| Compound | Symmetry | Method | Atomic volume [Å³/atom] |
|---|---|---|---|
| Mg2Y3Sc | P4/mmm | MACE-MPA-0 (machine-learned potential) | 28 |
| LaPd4Al2 | I4/mmm | PET-OMat-S (machine-learned potential) | 18 |
| YGa2AlN4 | Pmm2 | DFT (r2SCAN) | 13 |
| YScTa2Ir4Sb3P | Pm | PET-OMAD-S (machine-learned potential) | 20 |
| monoclinic Pb1 Sn5 Te6 | C2/m | DFT-PBEsol | 31 |
| monoclinic Ac4 Ag3 Cu1 O4 S3 Se1 | Cm | DFT-PBEsol | 19 |
| monoclinic Cr2 Nb1 S6 | C2/m | r2SCAN+rVV10 | 18 |
| tetragonal BaNi2P4 | - | HISS+SOC | 17 |